FeO₄ (C2/c, No. 15) by r2SCAN+D3(BJ) -> calculated band gap 0.77 eV
ytterbium (P6₃/mmc, No. 194) by PBEsol -> calculated band gap 0.00 eV; vs experiment: Yb (Fm-3m): band gap = 0 eV (a metal, no gap)
Sr₂HfSnO₆ (P4/mmm, No. 123) by HSE06@PBE -> calculated band gap 4.06 eV
TiNbMo₂O₁₀ (P4mm, No. 99) by optB88-vdW -> calculated band gap 0.00 eV